Calculated properties

compound  space group  method  elastic Debye temperature [K]
Fe3Co  Pmmn, #59  MEAM (force field)  272.0